{"formula": "Zn4AlGa3O10", "sg": "Fmm2", "xc": "DFT (PBEsol)", "lowest q = 0 optical phonon frequency ν_opt (minus sign if imaginary) [cm-1]": -255.1}
{"formula": "Zr2RuVN4", "sg": "P3m1", "xc": "r2SCAN meta-GGA", "density ρ [g cm⁻³]": 7.525, "mean nearest-neighbour distance [Å]": 2.130, "unit-cell parameter a [Å]": 3.040, "unit cell dimension c [Å]": 10.77, "Ru-site bond length averaged over the 6 nearest neighbours [Å]": 2.231}
{"formula": "Li2Ga", "sg": "Cmcm", "case": "+1% uniaxial strain along [010]", "xc": "r2SCAN meta-GGA", "maximum distance from Ga to its first-shell neighbors [Å]": 3.197, "average transverse strain [%]": -0.212}
{"formula": "TiZrWN3", "sg": "P-6", "xc": "r²SCAN+SOC", "density of states within about 0.2 eV of the Fermi energy [states/eV per atom]": 0.505, "direction-averaged ωp [eV]": 3.242, "in-plane Drude plasma frequency [eV]": 3.427, "unscreened plasma frequency along c [eV]": 2.836, "mean ρ0 × λ over crystal directions [10⁻¹⁶ Ω m²]": 15.28, "ρ0λ within the basal plane [10⁻¹⁶ Ω m²]": 14.06}
{"formula": "Sr4AsI5", "sg": "C2/m", "xc": "HSE06 hybrid DFT", "ΔEf [eV per atom]": -1.86}
{"formula": "scheelite-type SrMoO4", "sg": "I41/a", "case": "+1.5% biaxial strain in the (100) plane", "xc": "PET-MAD-S 1.6 (machine-learned potential)", "elastic strain energy [meV atom⁻¹]": 2.045, "⟨σ∥⟩ (tension positive) [GPa]": 1.506}
{"formula": "Sb3GaSe4Te2", "sg": "Cm", "xc": "PET-OMAD-S+D3(BJ) (machine-learned potential)", "remark": "doubtful: this method may have relaxed the cell to another structure than the given one", "bulk modulus B [GPa]": 51}
{"formula": "TiTaNbC3", "sg": "P-3m1", "xc": "HSE06 hybrid DFT", "calculated band gap [eV]": 0.00}